| Crystal | Symmetry | System | Method | Result |
|---|---|---|---|---|
| N2 O1 Si2 | #36 | Si self-interstitial, in the growth regime where the defect forms most readily | r2SCAN with HSE06 band edges | E_f(q = +4, E_F = E_VBM) -0.77 eV |
| akimotoite (MgSiO3) | R-3 | Mg vacancy, in the growth that favours it most | r2SCAN with HSE06 band edges | E_f(q = +4, E_F = E_VBM) 1.94 eV |
| Ag4 Au5 Mn1 | #123 | - | r2SCAN+SOC | magnetocrystalline anisotropy K -2.34 MJ/m³; magnetic anisotropy energy (MAE) -2.5 meV per magnetic atom |
| Au3 Mg2 Y3 | #193 | - | r²SCAN | principal EFG component V_zz at the Au site -8.33 ×10²¹ V/m²; EFG asymmetry (Au) 0.77; unsigned quadrupole coupling constant (QCC) of Au 110 MHz |
| Sc2Rh4Ir2C | I4/mmm | - | r²SCAN | principal EFG component V_zz at the Rh site 1.87 ×10²¹ V/m²; EFG asymmetry (Rh) 0.53 |
| Au1 Cs1 O8 S2 | #14 | - | r²SCAN | unsigned quadrupole coupling constant (QCC) of Au 30.6 MHz; Au NQR frequency ν_NQR (highest line) 16.5 MHz |
| Cl8 Li3 Np1 | #166 | - | r2SCAN+rVV10 | magnetization 0.083 T |
| Ba2 Ga2 Mg1 P4 | #12 | Gd substituting for Ba, in the growth regime where the defect forms most readily | r2SCAN with HSE06 band edges | E_f(q = +1, E_F = E_VBM) 0.77 eV; E_f(q = 0, E_F = E_VBM) 1.67 eV |
| Cl2 Cs2 N2 O6 Pb1 | #141 | electrons in the conduction band | HSE06+SOC | 300 K Seebeck coefficient when doped to 1e+18 carriers per cubic centimeter -499 uV/K; 300 K Seebeck coefficient when doped to 1e+19 carriers per cubic centimeter -300 uV/K; 300 K Seebeck coefficient when doped to 1e+20 carriers per cubic centimeter -102 uV/K; 300 K Seebeck coefficient when doped to 1e+21 carriers per cubic centimeter -14 uV/K |
| Pnma LaYO3(100) on I4mm Pb2ZrTiO6(100) [perovskite (110)] | - | - | r2SCAN+rVV10 | ideal work of separation 2.37 J m⁻²; interface dipole Δ 0.41 eV |
| Cl2 Hg1 I1 | #2 | - | r2SCAN+rVV10 shifted to the HSE06 gap | direct optical absorption coefficient α at λ = 589 nm 9.0 per μm; ideal PCE at 0.5 μm absorber thickness (direct transitions only) 20.7 % |
| Au2 Mn1 Rh1 | #123 | - | r2SCAN+SOC | m_L(Mn) with spins along the c direction 0.017 μB; m_L(Rh) with spins along the c direction -0.004 μB; orbital moment of Mn for a-axis magnetisation 0.009 μB |